GGA-PBEsol predicts that CaRuO3 [I4/mcm] has a magnetic moment of 0.1 μB per atom.

PET-OMat-S (machine-learned potential) predicts that an In<sub>Ge</sub> center (4-fold site) in Ge<sub>2</sub>SiN<sub>4</sub> [R3m] (1 in 8) has a substitution energy of 2.4 eV.

HSE06@PBE predicts that In<sub>2</sub>Al<sub>8</sub>P<sub>5</sub>As<sub>5</sub> [Cm] has a calculated band gap of 1.8 eV.

r2SCAN+rVV10 gives the (010) surface of NbWGe2Si2 [Cm] (6.6 Å film) (remark: doubtful: it includes the strain energy of another functional's geometry) a surface energy of 2.6 J/m².